DFT results

## the reaction H2O* → OH* + H* on Ru(10-15) precovered with 13.3 O per nm², 1.35 nm² cell
harmonic transition-state theory on rev-vdW-DF2 results
remark: this method missed its lab check on clean surfaces' barriers; the layer rearranges into a higher form than its reference, and a lower one may exist; the barrier may be too high, as the path starts above the reactants' lowest state; the search may have missed a lower arrangement of the layer
log10(k1/s⁻¹), forward step, T = 200 °C: -5.4
log10(k1/s⁻¹), forward step, T = 300 °C: -2.1
log10(k1/s⁻¹), forward step, T = 400 °C: 0.1
log10(k_rev/s⁻¹) at 300 °C, per site at unit coverages: 6.7